Calculated properties

With PBE, we obtain for the (001) surface of PdNiSi2 (P21/m) (17.5 Å film) a density of states within about 0.2 eV of the Fermi level of 0.369 states/eV per atom.
Calculations on PtInSn(010) (#59) (6.8 Å thick film) with PBEsol yield a density of states within about 0.2 eV of the Fermi level of 0.472 states/eV per atom.